Calculated properties

r2SCAN+rVV10 run on BaCuBi3 (Pmn21) finished: free-carrier plasma energy without interband screening = 3.80 eV, minimum unscreened ħω_p over polarizations = 3.38 eV, lowest plasmon energy ħω_pl = 11.00 eV, plasmonic figure of merit −ε′/ε″ at 633 nm = 0.39, opaque-surface solar absorptance α_sol = 38 %, fraction of daylight transmitted by a 10-nm-thick film = 29 %
r2SCAN meta-GGA run on MgPdCuSi (F-43m) finished: free-carrier plasma energy without interband screening = 7.05 eV, lowest plasmon energy ħω_pl = 1.73 eV, spectral width of the transmission window above the plasmon = 0.00 eV, opaque-surface solar absorptance α_sol = 36 %, fraction of daylight transmitted by a 10-nm-thick film = 32 %, mean ε2 over 800–2500 nm (interband only, no Drude term) = 5.4
r2SCAN meta-GGA run on YHf3Pd12 (P4/mmm) finished: free-carrier plasma energy without interband screening = 3.12 eV, minimum unscreened ħω_p over polarizations = 2.83 eV, lowest plasmon energy ħω_pl = 9.64 eV, opaque-surface solar absorptance α_sol = 48 %, fraction of daylight transmitted by a 10-nm-thick film = 9 %, width of the energy range where the principal components of Re ε differ in sign = 0.00 eV
r2SCAN meta-GGA run on Ca2Pd3Sb4 (I4/mmm) finished: free-carrier plasma energy without interband screening = 3.83 eV, minimum unscreened ħω_p over polarizations = 1.66 eV, lowest plasmon energy ħω_pl = 14.04 eV, plasmonic figure of merit −ε′/ε″ at 633 nm = 0.78, opaque-surface solar absorptance α_sol = 40 %, fraction of daylight transmitted by a 10-nm-thick film = 48 %
r2SCAN meta-GGA run on Ti3Cr8Al (R3m) finished: free-carrier plasma energy without interband screening = 3.57 eV, minimum unscreened ħω_p over polarizations = 3.03 eV, lowest plasmon energy ħω_pl = 20.31 eV, plasmonic figure of merit −ε′/ε″ at 633 nm = 0.10, opaque-surface solar absorptance α_sol = 35 %, fraction of daylight transmitted by a 10-nm-thick film = 12 %
r2SCAN meta-GGA run on Ca3Ag4Sn2 (C2/m) finished: free-carrier plasma energy without interband screening = 3.83 eV, minimum unscreened ħω_p over polarizations = 2.95 eV, lowest plasmon energy ħω_pl = 10.93 eV, plasmonic figure of merit −ε′/ε″ at 633 nm = 0.19, opaque-surface solar absorptance α_sol = 41 %, fraction of daylight transmitted by a 10-nm-thick film = 28 %
r2SCAN meta-GGA run on LaMg2 (P6/mmm) finished: free-carrier plasma energy without interband screening = 3.79 eV, minimum unscreened ħω_p over polarizations = 2.94 eV, lowest plasmon energy ħω_pl = 11.18 eV, plasmonic figure of merit −ε′/ε″ at 633 nm = 0.72, opaque-surface solar absorptance α_sol = 32 %, fraction of daylight transmitted by a 10-nm-thick film = 28 %
r2SCAN meta-GGA run on SrNiRhAl5 (Imm2) finished: free-carrier plasma energy without interband screening = 4.67 eV, minimum unscreened ħω_p over polarizations = 3.79 eV, lowest plasmon energy ħω_pl = 14.67 eV, plasmonic figure of merit −ε′/ε″ at 633 nm = 0.41, opaque-surface solar absorptance α_sol = 38 %, fraction of daylight transmitted by a 10-nm-thick film = 33 %
r2SCAN meta-GGA run on CaNiAl2 (Cmcm) finished: free-carrier plasma energy without interband screening = 4.66 eV, minimum unscreened ħω_p over polarizations = 3.76 eV, lowest plasmon energy ħω_pl = 13.70 eV, plasmonic figure of merit −ε′/ε″ at 633 nm = 0.14, opaque-surface solar absorptance α_sol = 41 %, fraction of daylight transmitted by a 10-nm-thick film = 35 %
r2SCAN meta-GGA run on Y4RuIn (F-43m) finished: free-carrier plasma energy without interband screening = 1.33 eV, lowest plasmon energy ħω_pl = 12.10 eV, opaque-surface solar absorptance α_sol = 43 %, fraction of daylight transmitted by a 10-nm-thick film = 21 %, mean ε2 over 800–2500 nm (interband only, no Drude term) = 38
r2SCAN meta-GGA run on LaPd2Sn2 (I4/mmm) finished: free-carrier plasma energy without interband screening = 5.13 eV, minimum unscreened ħω_p over polarizations = 4.65 eV, lowest plasmon energy ħω_pl = 12.38 eV, plasmonic figure of merit −ε′/ε″ at 633 nm = 0.12, opaque-surface solar absorptance α_sol = 45 %, fraction of daylight transmitted by a 10-nm-thick film = 45 %
r2SCAN meta-GGA run on Fe7PtN2 (Fm-3m) finished: free-carrier plasma energy without interband screening = 2.67 eV, lowest plasmon energy ħω_pl = 11.70 eV, opaque-surface solar absorptance α_sol = 46 %, fraction of daylight transmitted by a 10-nm-thick film = 23 %, mean ε2 over 800–2500 nm (interband only, no Drude term) = 36